First-principles data

Ca2Ni2P (space group C2/c) by DFT (r2SCAN) → absolute value of eQV_zz/h at the nickel nucleus 20.2 MHz, frequency of the uppermost Ni NQR line 10.8 MHz, electric field gradient (EFG) V_zz at phosphorus nuclei -1.98 ×10²¹ V/m², P-site field-gradient asymmetry parameter 0.56
Ti2V2C3 (space group C2/m) by DFT (r2SCAN) → absolute value of eQV_zz/h at the vanadium nucleus 7.98 MHz, frequency of the uppermost V NQR line 1.66 MHz
CaScSi3O8(OH) (space group P-1) by DFT (r2SCAN) → absolute value of eQV_zz/h at the scandium nucleus 9.49 MHz, frequency of the uppermost Sc NQR line 1.85 MHz, electric field gradient (EFG) V_zz at hydrogen nuclei 2.59 ×10²¹ V/m², H-site field-gradient asymmetry parameter 0.15, absolute value of eQV_zz/h at the hydrogen nucleus 0.179 MHz, frequency of the uppermost H NQR line 0.141 MHz
Ca2Ni4ZnGe3 (space group P-4m2) by DFT (r2SCAN) → absolute value of eQV_zz/h at the zinc nucleus 6.60 MHz, frequency of the uppermost Zn NQR line 1.98 MHz
Cs6Au3HBr2 (space group C2/m, monoclinic) by r2SCAN+rVV10 → absolute value of eQV_zz/h at the bromine nucleus 4.64 MHz, frequency of the uppermost Br NQR line 2.33 MHz
MoMn2P (space group Cmcm) by DFT (r2SCAN) → absolute value of eQV_zz/h at the manganese nucleus 9.67 MHz, frequency of the uppermost Mn NQR line 2.62 MHz, electric field gradient (EFG) V_zz at phosphorus nuclei 0.54 ×10²¹ V/m², P-site field-gradient asymmetry parameter 0.56
Hf3Ti2Rh3 (space group P63/mcm, hexagonal) by DFT (r2SCAN) → absolute value of eQV_zz/h at the titanium nucleus 14.8 MHz, frequency of the uppermost Ti NQR line 3.17 MHz, electric field gradient (EFG) V_zz at rhodium nuclei -2.75 ×10²¹ V/m², Rh-site field-gradient asymmetry parameter 0.06
TaPd2Au (space group Pmmm) by DFT (r2SCAN) → absolute value of eQV_zz/h at the palladium nucleus 95.9 MHz, frequency of the uppermost Pd NQR line 27.7 MHz
Ba2Ag4Ga3Al (space group P-4m2) by DFT (r2SCAN) → absolute value of eQV_zz/h at the aluminum nucleus 5.34 MHz, frequency of the uppermost Al NQR line 1.60 MHz
ScHfPd2Al4 (space group Amm2, orthorhombic) by DFT (r2SCAN) → absolute value of eQV_zz/h at the hafnium nucleus 1051 MHz, frequency of the uppermost Hf NQR line 215 MHz
RbNaAgAs (space group P21/m, monoclinic) by r2SCAN+rVV10 → absolute value of eQV_zz/h at the sodium nucleus 1.81 MHz, frequency of the uppermost Na NQR line 0.907 MHz, electric field gradient (EFG) V_zz at silver nuclei -20.7 ×10²¹ V/m², Ag-site field-gradient asymmetry parameter 0.36, electric field gradient (EFG) V_zz at arsenic nuclei -6.13 ×10²¹ V/m², As-site field-gradient asymmetry parameter 0.84
C8H8N2O4S2 (space group P21/c, monoclinic) by r2SCAN+rVV10 → absolute value of eQV_zz/h at the sulfur nucleus 33.1 MHz, frequency of the uppermost S NQR line 18.5 MHz
Gd2GaGe (space group Amm2, orthorhombic) by DFT (r2SCAN) → absolute value of eQV_zz/h at the germanium nucleus 28.9 MHz, frequency of the uppermost Ge NQR line 4.70 MHz
CrMn2As4 (space group C2/m, monoclinic) by DFT (r2SCAN) → absolute value of eQV_zz/h at the manganese nucleus 11.8 MHz, frequency of the uppermost Mn NQR line 3.21 MHz
RbLuFeO3 (space group Cmcm, orthorhombic) by r2SCAN+U → absolute value of eQV_zz/h at the lutetium nucleus 1705 MHz, frequency of the uppermost Lu NQR line 351 MHz, electric field gradient (EFG) V_zz at iron nuclei 24.6 ×10²¹ V/m², Fe-site field-gradient asymmetry parameter 0.34
CsNb6S8 (space group P-3, trigonal) by DFT (r2SCAN) → absolute value of eQV_zz/h at the niobium nucleus 30.1 MHz, frequency of the uppermost Nb NQR line 4.87 MHz
NbMnP (space group P-62m, hexagonal) by DFT (r2SCAN) → absolute value of eQV_zz/h at the manganese nucleus 6.51 MHz, frequency of the uppermost Mn NQR line 1.86 MHz
Hf2ZrNiPd3As4 (space group Pm) by DFT (r2SCAN) → absolute value of eQV_zz/h at the nickel nucleus 4.73 MHz, frequency of the uppermost Ni NQR line 2.45 MHz
Rb2NiBr2Cl4 (space group I4/mmm) by r2SCAN+U+rVV10 → absolute value of eQV_zz/h at the nickel nucleus 4.79 MHz, frequency of the uppermost Ni NQR line 2.40 MHz, electric field gradient (EFG) V_zz at bromine nuclei 57.9 ×10²¹ V/m², Br-site field-gradient asymmetry parameter 0.00, absolute value of eQV_zz/h at the bromine nucleus 432 MHz, frequency of the uppermost Br NQR line 216 MHz
RbNbI6 (space group C2/c, monoclinic) by r2SCAN+rVV10 → absolute value of eQV_zz/h at the niobium nucleus 7.75 MHz, frequency of the uppermost Nb NQR line 1.19 MHz
NaCuTiS3 (space group Pnma, orthorhombic) by DFT (r2SCAN) → absolute value of eQV_zz/h at the copper nucleus 8.62 MHz, frequency of the uppermost Cu NQR line 4.44 MHz, electric field gradient (EFG) V_zz at titanium nuclei -2.43 ×10²¹ V/m², Ti-site field-gradient asymmetry parameter 0.37, absolute value of eQV_zz/h at the titanium nucleus 14.5 MHz, frequency of the uppermost Ti NQR line 3.07 MHz
TaNb14Sb (space group P4/mmm, tetragonal) by DFT (r2SCAN) → absolute value of eQV_zz/h at the antimony nucleus 6.42 MHz, frequency of the uppermost Sb NQR line 1.93 MHz
KMnVTe3 (space group P21/m, monoclinic) by r2SCAN+rVV10 → absolute value of eQV_zz/h at the manganese nucleus 15.7 MHz, frequency of the uppermost Mn NQR line 4.68 MHz, electric field gradient (EFG) V_zz at vanadium nuclei 4.30 ×10²¹ V/m², V-site field-gradient asymmetry parameter 0.48, absolute value of eQV_zz/h at the vanadium nucleus 5.40 MHz, frequency of the uppermost V NQR line 1.13 MHz
scheelite-type GdVO4 by DFT (r2SCAN) → absolute value of eQV_zz/h at the vanadium nucleus 5.83 MHz, frequency of the uppermost V NQR line 1.25 MHz, electric field gradient (EFG) V_zz at oxygen nuclei 2.99 ×10²¹ V/m², O-site field-gradient asymmetry parameter 0.60, absolute value of eQV_zz/h at the oxygen nucleus 1.85 MHz, frequency of the uppermost O NQR line 0.523 MHz